| Crystal | Space group | Case | Functional | Remark | Lowest optical phonon at the zone centre (negative if imaginary) [cm⁻¹] |
|---|---|---|---|---|---|
| Fe3Li3Se4 | Cm, No. 8 | - | PET-OMat-S (machine-learned potential) | not the ground state | 51.44 |
| NaYPb2O6 | P4/mmm, No. 123 | - | SevenNet-l3i5 (machine-learned potential) | - | -145.9 |
| ordered In0.8Ga0.2P0.8As0.2 | Imm2, No. 44 | - | MACE-MPA-0 (machine-learned potential) | - | 50.59 |
| NaSn3 | Pm-3m, No. 221 | under uniaxial strain of -2.4% in the [001] direction | MACE-MPA-0 (machine-learned potential) | - | 39.73 |
| calcium difluoride (CaF2) | Fm-3m, No. 225 | under uniaxial strain of -0.5% in the [001] direction | PBE+D3(BJ) | - | 248.1 |
| AuAlTeSe | P4/nmm | - | MACE-MPA-0 (machine-learned potential) | - | 18.90 |
| V2NbCN2 | Pm, No. 6 | - | MACE-MPA-0 (machine-learned potential) | - | 49.19 |
| 2H-WSe2 | P63/mmc | +3% uniaxial strain along [11-20], other dimensions held | LDA | - | 25.68 |
| VTiSi2 | Cmmm, No. 65 | - | PBEsol | - | 77.12 |
| ordered EuSe0.5Te0.5 | P4/mmm, No. 123 | - | MACE-MPA-0 (machine-learned potential) | - | 44.31 |
| Al4PN2Sb | P3m1 | - | SevenNet-0 (machine-learned potential) | - | 34.12 |
| cubic potassium hexabromostannate(IV) | Fm-3m, No. 225 | under biaxial strain of -0.5% in the (110) plane | PET-MAD-S 1.6 (machine-learned potential) | - | -31.72 |